Computed values

Task: estimate the r2SCAN+rVV10 on r2SCAN geometries result for the recoil ejection of H from the surface of amorphous SiO2 carrying 2.1 Me3SiO and 2.1 OH per square nanometre (H bonded to 1 surface O atom and 3.80 Å lower than the highest atom, initial velocity along the outward normal, 1.45 nm² supercell, T = 0 K) (remark: not checked against measurements; a learned potential made the glass).
Answer: vertical dissociation energy for removing a neutral hydrogen atom at fixed geometry 5.59 eV

Task: estimate the r2SCAN ΔSCF on HSE06 geometries result for a Hf atom (bonded to 1 H at 2.00 Å and 6 O at 2.06 to 2.28 Å; bonded to the added H; 4.8 Å into the amorphous Hf0.5Zr0.5O2 from the SiO2/Hf0.5Zr0.5O2 interface nearest the channel's upper face) at interstitial H (charge -1; 4.4 Å into the amorphous Hf0.5Zr0.5O2 from the SiO2/Hf0.5Zr0.5O2 interface nearest the channel's lower face) in a stack of Hf0.5Zr0.5O2/SiO2 on a (001)-oriented silicon substrate (remark: atoms' shifts narrowly missed their lab check; one small model of the interface; includes a wider rearrangement of the stack; a final state kept from drawing electrons into an empty level; the frozen core made Hf's shifts 21% too large in test molecules; not converged with the cell's size).
Answer: ΔEB(Hf 4f) referenced to the average line position inside the a-Hf0.5Zr0.5O2 layer without the defect -0.18 eV

Task: estimate the binary-encounter-Bethe (BEB) theory on G0W0 levels//ωB97X-D3(BJ) result for gaseous CHCl3 (name: trichloromethane) (remark: not checked against measurements).
Answer: total electron-impact ionization cross section at 12 eV 0.0412 Å², total electron-impact ionization cross section at 15 eV 1.53 Å², total electron-impact ionization cross section at 20 eV 4.36 Å², total electron-impact ionization cross section at 30 eV 8.39 Å², total electron-impact ionization cross section at 50 eV 11.7 Å² and total electron-impact ionization cross section at 70 eV 12.3 Å²

Task: estimate the PBEsol ΔSCF on HSE06 geometries result for an Al atom (bonded to 4 O at 1.70 to 1.79 Å; 2.1 Å from the defect's centre; 0.2 Å into the amorphous InGaZnO4 from the interface) at an O vacancy (charge +2; 0.2 Å into the amorphous InGaZnO4 from the interface) in a stack of a-Al2O3 on a-InGaZnO4 (remark: atoms' shifts narrowly missed their lab check; one small model of the interface; includes a wider rearrangement of the stack; the frozen core made Al's shifts 12% off in test molecules; the band offset between the layers probably has the wrong sign).
Answer: ΔEB(Al 2p) referenced to the average line position inside the a-Al2O3 layer without the defect -0.53 eV, Al 2p ΔBE (initial-state part, ref. mean BE inside a-Al2O3 without the defect) -0.41 eV and final-state shift ΔEFS(Al 2p) vs. the mean line inside a-Al2O3 without the defect -0.12 eV

Task: estimate the RPBE on r2SCAN+rVV10 geometries result for a single Li atom on unsupported monolayer hexagonal BN with one B vacancy at 4% equibiaxial tensile strain (remark: the same calculation in r2SCAN+rVV10 missed its lab check).
Answer: −ΔE_ads at the most stable site, relative to the free atom 4.81 eV, energy of the transition state for crossing the sheet, with the free atom as zero -3.82 eV, energy change from an adatom on the pristine sheet to the most stable site -4.87 eV and energy of the penetration transition state referenced to the adatom on the pristine sheet -3.87 eV

Q: What does HISS give for a near-interfacial V_Si center in a Si3N4-on-Si(001) stack (distance from interface 1 into the Si: 3.8 Å) (remark: one site in one model; the defect moves or rebonds away from this site; includes a wider rearrangement of the stack; its rebonding leaves an atom further out short of a bond; the same calculation in HSE06 missed its lab check)?
A: The Et − Ev (-1/-2), Si is 1.31 eV.

Task: estimate the RPBE ΔSCF on r2SCAN+rVV10 geometries result for a C atom (in C11H10Co2O5; bonded to 2 C and 2 Co) of the adsorbed product of the step CCTBA → CO* + C11H10Co2O5* (CCTBA dissociates at its Co-C bond) on bare Ir(111) (coverage 0.98 per nm²) (remark: its lab check passed, but had no case like this; the product may have lower forms).
Answer: BE(C 1s) relative to the Fermi edge with single-line experimental calibration 283.55 eV

Q: What does RPBE//rev-vdW-DF2 give for the reaction SiHCl3* → SiCl3* + H* on Co/Si-terminated CoSi(100) precovered with 13.7 Si per nm² (1.17 nm² cell) (remark: the reactant is unbound in this method, so this means little)?
A: The energy barrier for the surface reaction from the adsorbed initial state is 1.00 eV.

Task: estimate the HSE06-D3(BJ)//r2SCAN+rVV10 with a ωB97M-V cluster correction result for the reaction SnH3* + H* → SnH2* + H2(g) (elimination from an adsorbed fragment; the group's H leaves with the other site's H) at two bonded surface atoms (Ge-SnH3 and Ge-H) on otherwise H-covered Ge(110) (1.36 nm² cell) (remark: not checked against measurements).
Answer: energy change of reaction, final state = separated products 1.40 eV, reaction energy to the adsorbed products, before desorption 1.31 eV and E_des of the gaseous product 0.09 eV

Task: estimate the B2GP-PLYP-D3(BJ)//ωB97X-D3(BJ) result for gaseous Sc(iPr)Cl2 (name: dichloro(isopropyl)scandium) (remark: not checked against measurements).
Answer: ionization energy without geometry relaxation 8.73 eV, adiabatic ionization potential with rearrangement of the cation 7.94 eV, EA_v 0.62 eV, EA (adiabatic, to the rearranged anion) 1.10 eV and anion VDE (rearranged anion structure) 1.50 eV

Q: What does B3LYP-D4/C-PCM give for TS1 along the solution-phase (water) Si-Si bond-cleavage path of SiH(SiH3)2-SiH3, a Si cluster model, by HF (4 further explicit waters, etchant at 1 mol/L, associative path; at this point: Si-F forms and 2 H transfers)?
A: The Si(central)–Si(leaving) bond length is 2.442 Å, the abs(ν_imag) is 39 cm-1, the length of the partially formed Si-F bond is 2.004 Å and the angle of the bond being formed to the leaving-group bond is 176 deg.

Task: estimate the DFT (PBEsol) result for a Ni_i center in wurtzite aluminum nitride [P63mc, #186] (charge state +1, 1 unpaired electron) (remark: sensitive to a small gap between the defect's levels).
Answer: Ni–N stretching force constant for the 4th nearest N atom -1.1 eV/Å²

Q: What does r2SCAN meta-GGA give for a Ge dangling bond (backed by three O) with added OH near the interface of nitrided GeO2 on Ge(001) (distance from interface 1 into the amorphous GeO2: 5.1 Å) (remark: one site in one model; shallow levels aren't counted; a lower structure may be missing)?
A: The stable charge state throughout the Ge band gap is 0.00 e.

Q: What does DFT (PBEsol) give for the band of the rock of CH2 bonded to C and N (mixed with the rock of CH3 bonded to C; the lower in wavenumber of 2 such; 2 modes per cell) at the reacting site before the step O-SiH2(NEt2)* + H2O → O-SiH2(OH)* + HNEt2 (earlier: SiH2(NEt2)2 binds at O-H and loses NEt2 as HNEt2) on amorphous InGaZnO4 surface with 6.9 OH groups per nm² (slab model with a cell area of 1.2 nm²) (remark: such values missed their lab check in r2SCAN+rVV10; one small patch, and a learned potential made the glass)?
A: The intensity-weighted mean harmonic frequency is 766 cm-1.

Q: What does r2SCAN+rVV10 give for a shorted capacitor of wurtzite AlN (0001) between Ti-ended TiN(111) electrodes (8 cation planes thick, rock-salt TiN strained to fit the film, abrupt single-domain model, with 2/3 N added for each outermost cation at its top interface, polarized away from the top interface, planes counted from the interface that the polarization points away from) (remark: not checked against measurements; an electrode reconstructed)?
A: The mean net Bader charge on the cations of cation layer 7 is 2.39 e and the mean net Bader charge on the cations of cation layer 8 is 1.48 e.

Task: estimate the RPBE on rescaled r2SCAN geometries result for carbon trapped by the nitrogen vacancy in diniobium nitride [P-31m, #162] (most stable of the nonequivalent N vacancy sites, C neighboring 6 Nb) (remark: not checked against measurements; the lowest interstitial has a host atom off its site, which may take a high barrier to reach; in the undisturbed crystal it would dissolve less, bind to vacancies more strongly and perhaps move faster).
Answer: binding energy of interstitial carbon to the vacancy excluding ZPE (positive for attraction) 1.93 eV and C–vacancy binding energy (relative to interstitial C, positive for attraction, with r2SCAN ZPE correction) 1.93 eV

Q: What does r2SCAN meta-GGA give for an Au_Ti center in rutile titanium dioxide [P42/mnm, #136] (M_tot = 0 μ_B at q = +1, M_tot = 1 μ_B at q = 0) (remark: one charge is never the lowest (negative U); depends on the cell's size; the host also self-traps holes; a lower state was found; such barriers missed their lab check, and real ones can be far lower)?
A: The classical hole capture barrier at charge 0 from the configuration coordinate diagram is 0.03 eV and the Marcus barrier for hole capture in charge state 0 is 0.03 eV.

Q: What does RPBE//rev-vdW-DF2 give for the reaction Al(CH3CH(CH2)CH3)(acac)* → Al(acac)* + CH3CH(CH2)CH3* on Al-terminated NiAl(100) (acac: acetylacetonate)?
A: The energy barrier for the surface reaction from the adsorbed initial state is 1.72 eV.

Q: What does G0W0@ωB97X-D3(BJ)//ωB97X-D3(BJ) give for gaseous TiI4 (name: titanium tetraiodide) (remark: not checked against measurements)?
A: The ionization energy of occupied level 7, counted from the highest, degenerate levels grouped is 21.5 eV.

Task: estimate the RPBE on rescaled r2SCAN geometries result for a freestanding 0.64-nm-diameter nanowire oriented along the [2-1-10] direction of rhenium [P63/mmc, #194] (6-atom repeat unit, axial transport at 300 K) (remark: not checked against measurements).
Answer: ballistic quantum conductance at ΔEF = -0.2 eV 5.19 G₀, ballistic quantum conductance at ΔEF = -0.1 eV 5.02 G₀, ballistic quantum conductance at ΔEF = +0.1 eV 5.42 G₀ and ballistic quantum conductance at ΔEF = +0.2 eV 5.06 G₀

Q: What does r2SCAN with HSE06 band edges give for a Nb_Y center in rhombohedral yttrium oxyfluoride (remark: such peaks were too low in GaN)?
A: The luminescence peak if a centre of charge +1 captures a hole radiatively is 2.54 eV.

Q: What does HSE06+rVV10 on r2SCAN+rVV10 geometries give for Y/1T-TiS2 monolayer with one upper-face S monovacancy (one Y atom, no substrate) (remark: the same calculation in r2SCAN+rVV10 missed its lab check)?
A: The −ΔE_ads at the most stable site, relative to the free atom is 6.09 eV, the energy of the transition state for crossing the sheet, with the free atom as zero is -4.24 eV, the energy change from an adatom on the pristine sheet to the most stable site is 0.09 eV and the energy of the penetration transition state referenced to the adatom on the pristine sheet is 1.94 eV.

Q: What does ωB97M-V//ωB97X-D3(BJ) give for loss of neutral CO from Cr(C6H6)(CO)2⁻ to form Cr(C6H6)(CO)⁻ in the gas phase (remark: not checked against measurements; a ground state's spin is unsure; spin-contaminated)?
A: The dissociation energy at 0 K is 1.89 eV.

Task: estimate the r2SCAN-D4//ωB97X-D3(BJ) result for the reactant complex of the gas-phase abstraction Al(CH3CH(CH3)O)(CH3)2 + CF3 → Al(CH3C(CH3)O)(CH3)2 + CHF3 (doublet spin state) (remark: not checked against measurements).
Answer: 298 K enthalpy referenced to the isolated reactants -18.6 kJ/mol

Q: What does r2SCAN+rVV10 with HSE06 band edges give for an Ag_Mo center in rhombohedral molybdenum disulfide (Δμi = 0 for all elements, relative to the elemental phases) (remark: not checked against measurements)?
A: The defect formation energy at mid-gap is 6.85 eV and the stable charge state q at midgap EF is -1 e.

Q: What does DFT (PBEsol) give for niobium trialuminide [I4/mmm, #139] (D0₂₂ lattice compressed along [001] under uniaxial stress, transverse and shear stresses relaxed) (remark: not checked against measurements)?
A: The compressive σ_ideal (Cauchy stress, first peak) is 34.1 GPa and the nominal compressive strain at the stress maximum is 14 %.

Q: What does r2SCAN ΔSCF give for an O atom (neighbours Ga at 1.89 Å (which has 4 O), Zn at 1.99 Å (4 O), Zn at 2.00 Å (4 O), Zn at 2.05 Å (4 O); 3.89 Å from the defect) at an O vacancy holding one H (charge +1; as H on metal; the missing O was bonded to 1 Ga and 3 Zn; nearest metals Ga at 1.8 Å, Zn at 2.3 Å, Zn at 2.4 Å, Zn at 2.5 Å and Zn at 3.6 Å) in a-Ga-Zn-O (cation ratio Ga:Zn = 1:2) (remark: not checked against measurements; a learned potential made the glass; without the cell's charged background, about 0.2 eV higher per unit of positive charge)?
A: The oxygen 1s core-level binding energy minus its mean value in the film without defects is -0.08 eV.

Task: estimate the r2SCAN molecular dynamics result for the recoil ejection of HfBr2 from the surface of m-HfO2(-111) surface, modified from bare by replacing O with 2 Br (5.3 nm⁻²) (outward-normal kick to HfBr2 (3× Hf-Br, 1× Hf-O surface bonds, Hf at −2.07 Å relative to the highest atom), 1.31 nm² cell area, 0 K, one trajectory, 12.2 eV recoil) (remark: may be off, as the trajectory didn't conserve energy well).
Answer: rise in potential energy 20.04 fs into the simulation 1.42 eV, rise in potential energy 44.04 fs into the simulation 3.83 eV, rise in potential energy 71.81 fs into the simulation 5.34 eV, rise in potential energy 101.64 fs into the simulation 6.02 eV, rise in potential energy 139.95 fs into the simulation 6.56 eV and rise in potential energy 179.47 fs into the simulation 5.99 eV

Task: estimate the RPBE + a Boltzmann size-effect model result for Ni3Sn4 [C2/m, #12] (monocrystalline, zero surface specularity, mean over crystallographic orientations) (remark: not checked against measurements; its bulk resistivity comes from a calculation that missed its lab check).
Answer: thin-film resistivity at 295 K and 5 nm thickness 34.8 μΩ-cm, thin-film resistivity at 295 K and 10 nm thickness 26.5 μΩ-cm, thin-film resistivity at 295 K and 20 nm thickness 22.1 μΩ-cm and thin-film resistivity at 295 K and 50 nm thickness 19.4 μΩ-cm

Q: What does HISS give for interstitial O in amorphous In-Ga-Zn oxide (In:Ga:Zn = 2:1:2) (at a site where it rests at charge 0 as a peroxide ion, with O bonded to Ga at 1.97 Å, In at 2.24 Å, and O bonded to Zn at 1.98 Å, Zn at 2.00 Å, Zn at 2.43 Å) (remark: a learned potential made the glass; not checked against measurements, and a related check on crystals missed; one site in one model; a lower form exists; includes a lasting rearrangement of the glass)?
A: The (0/2−) transition level below the conduction band is 1.29 eV and the (0/2−) transition level above the valence band is 1.85 eV.

Task: estimate the DD-PBE0 on HSE06 geometries result for a Cu_Mg center in magnesium oxide [Fm-3m, #225] (charge +1, spin 1, about Oh symmetry, nucleus: Mg with 6 O at 2.07 to 2.21 Å, 4.24 Å from the atom with the most spin, mean of 6 alike).
Answer: magnesium-25 quadrupole coupling constant eQV_zz/h 4.47 MHz and integrated spin magnetization in the atom's Voronoi volume 0.005 electrons

Q: What does HSE06 on r2SCAN+rVV10 geometries give for ZrO2 (polar orthorhombic, No. 29) doped with Sc and V on 6.25% and 6.25% of the cation sites respectively (zero external stress, single Zr28Sc2V2O64 SQS cell, lowest-lying free (unconstrained) switching path found, 32-f.u. cell)?
A: The calculated band-gap energy (at the transition state) is 3.63 eV.